When a neutral vacancy on the Ca sublattice in Ta₄CaO₁₁ [P6₃22, hexagonal] (Ca-rich) is calculated with DFT (r2SCAN), the change in net magnetisation is 0.0 μ_B.
When a vacancy on the Ge sublattice next to F substituting for O in alpha-quartz GeO₂ [P3₁21, trigonal] is calculated with hybrid DFT (HSE06) (remark: F_O–v_Ge can rearrange into a lower defect; v_Ge can rearrange into a lower defect), the pair binding energy (F_{O}⁺¹ + V_{Ge}⁻¹ -> (F_{O}–V_{Ge})⁰, positive = bound) is 3.35 eV and the pair binding energy (F_{O}⁺¹ + V_{Ge}⁻² -> (F_{O}–V_{Ge})⁻¹, positive = bound) is 3.68 eV.
When the (100) surface of AgVP2S6 [P2/c] (ending in S over 2 S, from the bulk band edges) is calculated with r2SCAN+rVV10, the electron affinity is 5.7 eV.
When a (101̄)-oriented surface of VMgBiO₅ [P2₁/c, monoclinic] (terminated by a half-occupied layer of O over a half-occupied layer of O, O, BiMg, O, V, 2 O, V, O, BiMg, O, 2 O, 2 O and O, from the bulk band edges) is calculated with hybrid DFT (HSE06), the electron affinity is 3.2 eV.
We ran hybrid DFT (HSE06) on a (112̄0)-oriented surface of rhombohedral CsGeCl₃ [R3m, rhombohedral] (terminated by Cl over CsGeCl, from the bulk band edges) and found that its electron affinity is 2.9 eV.
When a dilute Si dopant in SnHgCu₂Te₄ [I4̄2m, tetragonal] is calculated with r2SCAN+rVV10 (remark: it replaces Sn; with a chemical potential of -0.5 eV for the replaced atom), the E_sol relative to the pure solute element is -0.09 eV.
When a (0001)-oriented surface of PdCaTeO₆ [P3̄1c, trigonal] (terminated by a half-occupied layer of Ca over 3 O, from the bulk band edges) is calculated with hybrid DFT (HSE06), the electron affinity is 2.4 eV.
When Li substituting for Ca in CaSr₃O₄ [Cmmm, orthorhombic] is calculated with DD-RSH-CAM, the ε(0/−1) − Ev is 1.91 eV and the Ec − ε(0/−1) is 4.52 eV.